DFT results

We ran DFT (r2SCAN) on a (311)-oriented half-Heusler SnAuY surface (outermost layer a half layer of Au, subsurface Sn, from the bulk band edges) and found that its E_vac − E_CBM is 3.90 eV. When a (010)-oriented IrSb2 surface in P2_1/c (outermost layer Sb, subsurface Ir) is calculated with DFT (r2SCAN), the surface energy per unit area is 1.19 J/m². When a neodymium vacancy defect in beta-Mo2NdRbO8 is calculated with r²SCAN with HSE06 band edges (remark: further charges may be stable; 4f levels left out), the E(+/0) - E_VBM is 0.83 eV, the E_CBM - E(+/0) is 4.30 eV, the E(0/-) - E_VBM is 2.23 eV, the E_CBM - E(0/-) is 2.90 eV, the E(-/2-) - E_VBM is 2.51 eV and the E_CBM - E(-/2-) is 2.62 eV. We ran r²SCAN+rVV10 on a random alloy of NbSeS in P63/mmc and found that its mean absolute spin magnetic moment within Nb atomic spheres is 0.43 Bohr magnetons.